ordered InAs₀.₇₅P₀.₂₅ (P4̄3m, #215), +1.5% uniaxial strain along [001] | GGA-PBE | volume: 28.7 Å³/atom
ScInSi2O7 (C2) | DFT-LDA | volume: 11.4 Å³/atom